First-principles data

a-Al$_{2}$O$_{3}$ (7.2 OH/nm²), surface Al atom (bonded to 5 O, and to O of the adsorbate; 2.0 Å below the adsorbate-free surface's top heavy atom) beside intact adsorbed SiMe3(OH), coverage 0.90 per nm² by HSE06 ΔSCF on r2SCAN+rVV10 geometries (remark: its lab check passed, but had no case like this; one small patch, and a learned potential made the glass; the surface is metastable, as it has a lower form; its calibration, in a metal, may not carry over) → Al 2p3/2 core ionization energy (relative to the vacuum level of the surface with no adsorbate, calibrated using one experimental peak) 79.96 eV
clean (110)-oriented RuAl surface, surface Al atom (bonded to 6 Ru and 3 Al, and to C and Co of the adsorbate; 0.1 Å below the adsorbate-free surface's top heavy atom) beside intact adsorbed dicobalt hexacarbonyl tert-butylacetylene, coverage 1.00 per nm² by PBEsol ΔSCF on r2SCAN+rVV10 geometries (remark: its lab check passed, but had no case like this; its calibration, in a metal, may not carry over; at best metastable, as a reacted form is lower) → Al 2p3/2 core-level binding energy relative to E$_{F}$ (calibrated against one experimental peak) 72.07 eV